| Compound | Space group | System | Functional | Remark | Result |
|---|---|---|---|---|---|
| amorphous oxide of In and Zn in the atomic ratio 2:1 | - | H atom (neighbours Zn at 1.62 Å (which has 3 O), Zn at 1.67 Å (3 O); nearest O at 2.57 and 2.75 Å) at an O vacancy holding one H (charge -1; as H on metal; the missing O was bonded to 2 In and 2 Zn; nearest metals Zn at 2.1 Å, Zn at 2.2 Å, In at 2.5 Å, In at 2.5 Å and In at 3.2 Å) | LAK on r2SCAN geometries | such values missed their lab check, which had only other elements; a learned potential made the glass; the structure isn't a minimum in HSE06; it may ionize in a larger cell; metals trap two of the electrons, and in HSE06 such forms are almost never as stable as charge +1; includes a lasting rearrangement of the glass | quadrupole coupling C_Q of ²H 0.056 MHz; field-gradient asymmetry η 0.78 |
| pristine β-Ga₂O₃(010) | - | Cl atom (bonded to Hf; Cl-Hf 2.31 Å) of intact adsorbed HfCl4, surface coverage 0.73 nm⁻² | r2SCAN ΔSCF on r2SCAN+rVV10 geometries | its lab check passed, but had no case like this; the surface is metastable, as it has a lower form; at best metastable, as a reacted form is lower; a bond of the surface opens | core-level Cl 2p3/2 binding energy (from the vacuum level of the adsorbate-free surface, calibrated to one measured line) 204.56 eV |
| Sc-doped tetragonal (P42/nmc) Hf₀.₇₅Zr₀.₂₅O₂ with Sc on 12.5% of cation sites and compensating vacancies on 3.12% of O sites | - | unstressed, disorder represented by a single Hf₂₁Zr₇Sc₄O₆₂ quasirandom cell | r2SCAN+rVV10 | - | density 8.804 g/cm³; effective polar phonon frequency 225 cm-1 |
| 3C-SiC | #216 | point defect Be_{Si}, total magnetic moment 2 μB for q = 0 and 1 μB for q = -1 | HISS + one-dimensional multiphonon theory with HSE06 coupling | the spin is unsure; the carrier changes its orbital on the way; from an extrapolated curve; near or past the s-wave limit, so it only shows fast capture; such values missed their lab check badly, and real capture can be far faster | direct multiphonon capture cross-section at 300 K (hole capture at charge -1) 3.8e-13 cm² |
| bulk AlSb (F-43m) in which O substitutes for 6.25% of the Sb (N_O = 1.1×10²¹ cm⁻³) | - | neutral dopant superlattice, lattice fixed at the undoped r2SCAN+rVV10 value, 3m site, without SOC | HSE06 on r2SCAN geometries | not checked against measurements | share of the conduction band edge on O 0.6 %; spin splitting of the conduction band edge (minority minus majority) 0.049 eV |
| hydroxylated (1̄11) face of monoclinic-phase HfO₂ bearing 2.3 terminal and 2.3 bridging OH groups per square nanometer | - | Al atom (in C3H7AlO; bonded to O, and to 3 O of the surface) of the adsorbed product of the step O-H* + O-AlMe(OiPr)* → (O)2Al(OiPr)* + CH4 (earlier: AlMe2(OiPr) monomer binds at O-H and loses Me as CH4), surface coverage 0.76 nm⁻² | r2SCAN on r2SCAN+rVV10 geometries | the product may have lower forms | Bader charge of Al (ground state) 2.45 e; Bader charge of Al (with the core hole, counting its charge) 2.86 e; adsorbate's gain of Bader electrons with the core hole (which overstates the charge transfer) 0.45 |
| amorphous In-Ga-Zn-O (In:Ga:Zn = 4:1:1) | - | O atom (neighbours In at 2.12 Å (which has 6 O), In at 2.14 Å (5 O), In at 2.17 Å (6 O), In at 2.29 Å (6 O)), pristine, quenched model 5, 1 eV broadening, energies calibrated against the measured ZnO peak | r2SCAN with half a core hole | not checked against measurements; a learned potential made the glass | peak cross-section of the O K-edge absorption (1st of 3 peaks) 1.08 Mb; peak cross-section of the O K-edge absorption (2nd of 3 peaks) 0.96 Mb; peak cross-section of the O K-edge absorption (3rd of 3 peaks) 1.18 Mb |
| gas-phase ligand exchange Cu(iPr-amd) + SiCl4 → CuCl + SiCl3N(C(CH3)(NCH(CH3)2))(CH(CH3)2) | - | iPr-amd: N,N'-diisopropylacetamidinate | PW6B95-D3(BJ)//ωB97X-D3(BJ) | not checked against measurements | reaction enthalpy at 298 K -64.8 kJ/mol |
| InGaZnO₄ in the R3m structure with 11.1% Y occupancy of the Zn positions (dopant density 1.4×10²¹ cm⁻³) | - | crystalline, separate Ga and Zn layers, periodic dopants (q = 0), undoped r2SCAN cell, w/o SOC | TASK on r2SCAN geometries | the same calculation in HSE06 missed its lab check | computed change in the band gap on doping (between the host-like band edges) 0.161 eV |
| AlHI₂(ads) → AlHI(ads) + I(ads) on Al/Cu-terminated η2-CuAl(001) in the b < c < a axis setting | - | - | RPBE//rev-vdW-DF2 | - | activation barrier from the adsorbed reactant 0.27 eV; energy of the transition state relative to the gas-phase reactant -1.23 eV |
| MeOH adsorbed on bare Ge(111), with adatoms and rest atoms (2×2) | - | coverage 0.60 per nm², intact | r2SCAN+rVV10 | - | net Bader charge on the adsorbate -0.01 e; vacuum level shift on adsorption -0.14 eV |
| CF₂/F-terminated TiN(111), the F filling every site of the would-be next N layer | - | coverage 1.08 × 10¹⁴ cm⁻², molecular state | r2SCAN+rVV10 | not checked against measurements; an idealized termination; a bond of the surface opens | adsorption energy (negative if bound) -0.33 eV |
| tetragonal Ta₄N₃ | #139 | point defect Feᵢ, ordered-vacancy NaCl-type structure | r2SCAN | not checked against measurements; the ideal crystal is unstable in this method | solution energy (against bulk Fe) 4.14 eV |
| gas-phase dissociation Rh(NMe2)2 → Rh(NMe2) + NMe2 | - | - | CCSD(T)//ωB97X-D3(BJ) | not checked against measurements | bond dissociation energy at 0 K 2.98 eV |
| C6H8 (1,3-cyclohexadiene) adsorbed on Ru(0001) precovered by 7.9 CO per nm² | - | 1.02 nm² cell, chd: 1,3-cyclohexadiene | rev-vdW-DF2 | - | net Bader charge on the adsorbate -0.02 e; work function change on adsorption -0.51 eV; highest harmonic wavenumber of the adsorbate 3173 cm-1 |
| LaF₃(s) | P-3c1 | etch reaction LaF3(s) + 3 Htfac(g) → La(tfac)3(g) + 3 HF(g) (tfac = trifluoroacetylacetonate) | RPBE//r2SCAN+rVV10 | only r2SCAN+rVV10 has a lab check's verdict | overall reaction energy per atom removed 2.18 eV |
| HfZrO₄ | #7 | Ga_{Hf}–La_{Zr} pair, polar orthorhombic phase, Hf and Zr in alternate (001) planes, charge -1, spin 1/2, about C1 symmetry, nucleus: La with 8 O at 2.32 to 2.78 Å, part of the defect, 4.43 Å from the atom with the most spin | DD-PBE0 on HSE06 geometries | this charge is never the stable one; the isotropic part lacks core polarization | isotropic ¹³⁹La hyperfine coupling a 58.0 MHz; axial ¹³⁹La hyperfine coupling b (A∥ = a + 2b) 23.3 MHz |
| α-Al₂O₃ | #167 | point defect Taᵢ, total magnetic moment 2 μB for q = +1 and 1 μB for q = 0 | DD-r2SCAN | - | transition level above valence band (+1/0) 8.30 eV; transition level below conduction band (+1/0) 1.85 eV |
| α-cristobalite SiO2(101) with 4.9 Cl per nm² | - | etch step (*O)3SiCl + HCl(g) + H2O(g) → (*O)2SiCl2 + *OH + H2O(g) (HCl breaking the Si-O back bond, with H2O as the proton's relay), 1.63 nm² cell | r2SCAN+rVV10 | not checked against measurements | co-adsorption energy of both molecules before reaction (negative if bound) -0.66 eV; reaction energy (from the separated reactants to the separated products) 1.24 eV; reaction energy (from the separated reactants to the separated products, at the best site found) 0.20 eV; reaction energy (from the separated reactants to the adsorbed products, before desorption) 0.77 eV |
| reaction Mo(CH2CHCH2)Cp(CO)2* → Mo(CH2CHCH2)Cp(CO)* + CO* on Mo(110) precovered with 11.4 H per nm² | - | in-plane cell area 1.75 nm² | harmonic transition-state theory on optB88-vdW//rev-vdW-DF2 | the same calculation in rev-vdW-DF2 missed its lab check on clean surfaces' barriers; an adsorbed state may be short-lived; the barrier may be far too high, as the top wasn't joined to the reactant; no saddle, as the path falls straight to the products; may be too fast, as any rise to the separated fragments isn't counted | log10 of the forward rate constant in s⁻¹ (200 °C) 7.3; log10 of the forward rate constant in s⁻¹ (300 °C) 8.4; log10 of the forward rate constant in s⁻¹ (400 °C) 9.2 |
| monoclinic ZrO2 | P21/c | Tc on Zr's site, net spin 2 μB at charge -3 and 1 μB at charge -4, in a metastable form at charge -3 | DD-r2SCAN | one charge is never the lowest (negative U); such values missed their lab check | relaxation energy (charge -3, from the geometry of charge -4) 1.52 eV; relaxation energy (charge -4, from the geometry of charge -3) 0.86 eV |
| P_W in a-W₃₆Si₁₄N₅₀ | - | averaged over the different sites | PBEsol on r2SCAN geometries | not checked against measurements; a learned potential made the glass; the glass settled further at some sites | substitution energy (against bulk P and bulk W) 0.57 eV |
| AlN(0001), with NH2 on three in four of the top Al atoms and NH3 on the rest | - | F atom (in C4HF5; bonded to C; F-C 1.39 Å; one of 3 alike) of reacted hexafluorobutadiene (split into C4HF5 (with H from the slab, on N) and F (with no bond to the surface)), coverage 1.00 per nm² | HSE06 ΔSCF on r2SCAN+rVV10 geometries | not checked against measurements; the slab has an unscreened polarization field; other products may be lower | core-level F 1s binding-energy shift (relative to F bonded to C in gaseous C4F6, a mean over 6 such atoms) -4.34 eV |
| amorphous In-Ga-Zn-O (In:Ga:Zn = 3:1:1) | - | O atom (bonded to 4 In at 2.10 to 2.29 Å), defect-free, melt-quenched sample 6 | HSE06 on r2SCAN geometries | such values missed their lab check; a learned potential made the glass | quadrupole coupling C_Q of ¹⁷O 2.32 MHz |